DFT results

With r2SCAN+rVV10 on rescaled r2SCAN geometries, we obtain for migration of the nitrogen interstitial in Al$_2$Cu (space group I4/mcm) (remark: not checked against measurements) a migration barrier for diffusion in three dimensions (without zero-point energy) of 2.74 eV and a migration barrier for diffusion in three dimensions (with zero-point energy from r2SCAN) of 2.71 eV.
With r2SCAN+rVV10 on rescaled r2SCAN geometries, we obtain for migration of the boron interstitial in ScAl$_3$ (space group Pm$\bar{3}$m) (remark: not checked against measurements) a migration barrier for diffusion in three dimensions (without zero-point energy) of 1.70 eV and a migration barrier for diffusion in three dimensions (with zero-point energy from r2SCAN) of 1.66 eV.
Calculations on migration of the helium interstitial in Cu (space group Fm$\bar{3}$m) with r2SCAN+rVV10 on rescaled r2SCAN geometries (remark: not checked against measurements) yield a migration barrier for diffusion in three dimensions (without zero-point energy) of 0.09 eV and a migration barrier for diffusion in three dimensions (with zero-point energy from r2SCAN) of 0.06 eV.
With r2SCAN, we obtain for He migration by the interstitial mechanism in TiN (space group Fm-3m) (remark: not checked against measurements) a migration barrier for diffusion in three dimensions (without zero-point energy) of 0.81 eV and a migration barrier for diffusion in three dimensions (with zero-point energy) of 0.78 eV.
Calculations on O migration by the interstitial mechanism in HfN (space group Fm-3m) with r2SCAN (remark: not checked against measurements) yield a migration barrier for diffusion in three dimensions (without zero-point energy) of 2.44 eV and a migration barrier for diffusion in three dimensions (with zero-point energy) of 2.39 eV.
With r2SCAN+rVV10 on rescaled r2SCAN geometries, we obtain for migration of the hydrogen interstitial in W (space group Pm$\bar{3}$n) (remark: the same calculation in r2SCAN missed its lab check on activation energies) a migration barrier for diffusion in three dimensions (without zero-point energy) of 0.29 eV and a migration barrier for diffusion in three dimensions (with zero-point energy from r2SCAN) of 0.28 eV.
With r2SCAN+rVV10 on rescaled r2SCAN geometries, we obtain for migration of the hydrogen interstitial in Ni$_3$Si (space group Pm$\bar{3}$m) (remark: not checked against measurements) a migration barrier for diffusion in three dimensions (without zero-point energy) of 1.39 eV and a migration barrier for diffusion in three dimensions (with zero-point energy from r2SCAN) of 1.38 eV.
Calculations on migration of the hydrogen interstitial in TaC (space group Fm$\bar{3}$m) with r2SCAN+rVV10 on rescaled r2SCAN geometries (remark: not checked against measurements) yield a migration barrier for diffusion in three dimensions (without zero-point energy) of 0.43 eV and a migration barrier for diffusion in three dimensions (with zero-point energy from r2SCAN) of 0.30 eV.
With r2SCAN+rVV10 on rescaled r2SCAN geometries, we obtain for migration of the argon interstitial in Mo (space group Im$\bar{3}$m) (remark: not checked against measurements) a migration barrier for diffusion in three dimensions (without zero-point energy) of 0.19 eV and a migration barrier for diffusion in three dimensions (with zero-point energy from r2SCAN) of 0.17 eV.
With PBEsol on rescaled r2SCAN geometries, we obtain for migration of the oxygen interstitial in Ti (space group P6$_3$/mmc) (remark: the same calculation in r2SCAN missed its lab check on diffusivities) a migration barrier for diffusion in three dimensions (without zero-point energy) of 2.20 eV and a migration barrier for diffusion in three dimensions (with zero-point energy from r2SCAN) of 2.18 eV.
Calculations on migration of the hydrogen interstitial in AlTi (space group P4/mmm) with RPBE on rescaled r2SCAN geometries (remark: not checked against measurements; run without spin, though r2SCAN would give the crystal moments) yield a migration barrier for diffusion in three dimensions (without zero-point energy) of 0.76 eV and a migration barrier for diffusion in three dimensions (with zero-point energy from r2SCAN) of 0.77 eV.
Calculations on O migration by the interstitial mechanism in Ni2Si (space group Pnma) with PBEsol on rescaled r2SCAN geometries (remark: not checked against measurements) yield a migration barrier for diffusion in three dimensions (without zero-point energy) of 1.25 eV and a migration barrier for diffusion in three dimensions (with zero-point energy from r2SCAN) of 1.26 eV.
With r2SCAN, we obtain for migration of the hydrogen interstitial in NbN (space group P$\bar{6}$m2) (remark: not checked against measurements) a migration barrier for diffusion in three dimensions (without zero-point energy) of 2.23 eV and a migration barrier for diffusion in three dimensions (with zero-point energy) of 2.23 eV.
Calculations on migration of the carbon interstitial in Ti$_2$N (space group P4$_2$/mnm) (at the energy minimum C displaces one N atom and sits on its lattice site) with RPBE on rescaled r2SCAN geometries (remark: not checked against measurements; the lowest interstitial has a host atom off its site, which may take a high barrier to reach; in the undisturbed crystal it would dissolve less, bind to vacancies much more strongly and perhaps move faster; reaching this path from the most stable site may cost more) yield a migration barrier for diffusion in three dimensions (without zero-point energy) of 2.74 eV and a migration barrier for diffusion in three dimensions (with zero-point energy from r2SCAN) of 2.71 eV.
Calculations on migration of the hydrogen interstitial in AlRu (space group Pm$\bar{3}$m) with r2SCAN (remark: not checked against measurements) yield a migration barrier for diffusion in three dimensions (without zero-point energy) of 0.19 eV and a migration barrier for diffusion in three dimensions (with zero-point energy) of 0.13 eV.
Calculations on O migration by the interstitial mechanism in AuAl2 (space group Fm-3m) with r2SCAN+rVV10 on rescaled r2SCAN geometries (remark: not checked against measurements) yield a migration barrier for diffusion in three dimensions (without zero-point energy) of 0.27 eV and a migration barrier for diffusion in three dimensions (with zero-point energy from r2SCAN) of 0.25 eV.
Calculations on migration of the fluorine interstitial in Al$_2$Pt (space group Fm$\bar{3}$m) with PBEsol on rescaled r2SCAN geometries (remark: not checked against measurements; a lower, broken-up form of the interstitial isn't counted; one hop wasn't confirmed by a DFT saddle, so a barrier may be higher; in at least one functional the barrier is too small to resolve) yield a migration barrier for diffusion in three dimensions (without zero-point energy) of -0.06 eV and a migration barrier for diffusion in three dimensions (with zero-point energy from r2SCAN) of -0.08 eV.
Calculations on migration of the oxygen interstitial in AlSc (space group Pm$\bar{3}$m) with RPBE on rescaled r2SCAN geometries (remark: not checked against measurements) yield a migration barrier for diffusion in three dimensions (without zero-point energy) of 1.86 eV and a migration barrier for diffusion in three dimensions (with zero-point energy from r2SCAN) of 1.85 eV.
Calculations on migration of the oxygen interstitial in Mo$_3$Si (space group Pm$\bar{3}$n) with RPBE on rescaled r2SCAN geometries (remark: not checked against measurements) yield a migration barrier for diffusion in three dimensions (without zero-point energy) of 0.76 eV and a migration barrier for diffusion in three dimensions (with zero-point energy from r2SCAN) of 0.73 eV.
With RPBE on rescaled r2SCAN geometries, we obtain for H migration by the interstitial mechanism in ZrC (space group Fm-3m) (remark: not checked against measurements) a migration barrier for diffusion in three dimensions (without zero-point energy) of 0.64 eV and a migration barrier for diffusion in three dimensions (with zero-point energy from r2SCAN) of 0.48 eV.
With r2SCAN, we obtain for H migration by the interstitial mechanism in ZrB2 (space group P6/mmm) (remark: not checked against measurements) a migration barrier for diffusion in three dimensions (without zero-point energy) of 1.13 eV and a migration barrier for diffusion in three dimensions (with zero-point energy) of 1.08 eV.
Calculations on H migration by the interstitial mechanism in Co (space group Fm-3m) (ferromagnetic) with PBEsol on rescaled RPBE geometries (remark: the same calculation in RPBE missed its lab check on activation energies) yield a migration barrier for diffusion in three dimensions (without zero-point energy) of 0.53 eV and a migration barrier for diffusion in three dimensions (with zero-point energy from RPBE) of 0.56 eV.
Calculations on migration of the hydrogen interstitial in AlTiN$_2$ (space group I4$_1$/amd) with r2SCAN+rVV10 on rescaled r2SCAN geometries (remark: not checked against measurements) yield a migration barrier for diffusion in three dimensions (without zero-point energy) of 0.49 eV and a migration barrier for diffusion in three dimensions (with zero-point energy from r2SCAN) of 0.40 eV.
With r2SCAN, we obtain for migration of the hydrogen interstitial in MoC (space group P$\bar{6}$m2) (remark: not checked against measurements; one hop wasn't confirmed by a DFT saddle, so a barrier may be higher) a migration barrier for diffusion in three dimensions (without zero-point energy) of 1.17 eV and a migration barrier for diffusion in three dimensions (with zero-point energy) of 1.18 eV.
Calculations on migration of the carbon interstitial in RuSi (space group Pm$\bar{3}$m) with PBEsol on rescaled r2SCAN geometries (remark: not checked against measurements) yield a migration barrier for diffusion in three dimensions (without zero-point energy) of 1.56 eV and a migration barrier for diffusion in three dimensions (with zero-point energy from r2SCAN) of 1.53 eV.
With r2SCAN+rVV10 on rescaled r2SCAN geometries, we obtain for migration of the oxygen interstitial in Hf (space group P6$_3$/mmc) (remark: the same calculation in r2SCAN missed its lab check on diffusivities) a migration barrier for diffusion in three dimensions (without zero-point energy) of 2.31 eV and a migration barrier for diffusion in three dimensions (with zero-point energy from r2SCAN) of 2.30 eV.
Calculations on O migration by the interstitial mechanism in TiSi2 (space group Fddd) with r2SCAN+rVV10 on rescaled r2SCAN geometries (remark: not checked against measurements; reaching this path from the most stable site may cost more) yield a migration barrier for diffusion in three dimensions (without zero-point energy) of 0.58 eV and a migration barrier for diffusion in three dimensions (with zero-point energy from r2SCAN) of 0.55 eV.
With r2SCAN+rVV10 on rescaled r2SCAN geometries, we obtain for C migration by the interstitial mechanism in TiSi (space group Pnma) (remark: not checked against measurements; reaching this path from the most stable site may cost more) a migration barrier for diffusion in three dimensions (without zero-point energy) of 1.81 eV and a migration barrier for diffusion in three dimensions (with zero-point energy from r2SCAN) of 1.79 eV.
Calculations on C migration by the interstitial mechanism in NiAl (space group Pm-3m) with RPBE on rescaled r2SCAN geometries (remark: not checked against measurements) yield a migration barrier for diffusion in three dimensions (without zero-point energy) of 0.38 eV and a migration barrier for diffusion in three dimensions (with zero-point energy from r2SCAN) of 0.34 eV.
With r2SCAN+rVV10 on rescaled r2SCAN geometries, we obtain for migration of the fluorine interstitial in Al (space group Fm$\bar{3}$m) (remark: not checked against measurements) a migration barrier for diffusion in three dimensions (without zero-point energy) of 0.59 eV and a migration barrier for diffusion in three dimensions (with zero-point energy from r2SCAN) of 0.59 eV.
Calculations on migration of the oxygen interstitial in TaN (space group P$\bar{6}$2m) (the diffusing oxygen pushes a host nitrogen atom off its site and takes its place along the way) with PBEsol on rescaled r2SCAN geometries (remark: not checked against measurements; a lower path may have been missed) yield a migration barrier for diffusion in three dimensions (without zero-point energy) of 4.78 eV and a migration barrier for diffusion in three dimensions (with zero-point energy from r2SCAN) of 4.73 eV.
With PBEsol on rescaled r2SCAN geometries, we obtain for migration of the iodine interstitial in Rh (space group Fm$\bar{3}$m) (the diffusing iodine pushes a host rhodium atom off its site and takes its place along the way) (remark: not checked against measurements; the small cell strains the interstitial, raising its energy; the small cell strains the saddle, raising its energy; the barrier differs much at the rougher settings that chose the path) a migration barrier for diffusion in three dimensions (without zero-point energy) of 0.83 eV and a migration barrier for diffusion in three dimensions (with zero-point energy from r2SCAN) of 0.80 eV.